DFT results

crystal  symmetry  system  theory  computed energy gap [eV]
WRu2Ni  I4/mmm  -  HISS  0.00
CdSiGeO5  C2/c  -  HISS  5.09
NiCu5Pt2  No. 139  -1% (100) biaxial strain  HSEsol  0.00
Ti2HfSiC4  No. 156  under biaxial strain of +1.6% in the (0001) plane, other dimensions fixed  DFT-r2SCAN  1.04